DFT results

Within r2SCAN+rVV10, Ta2AlC(0001) [P63/mmc] on top of MgSiAs2(110) [I-42d] is found to have a shortest nearest-neighbour distance across the interface of 2.49 Å and an interfacial dipole shift of 0.946 eV.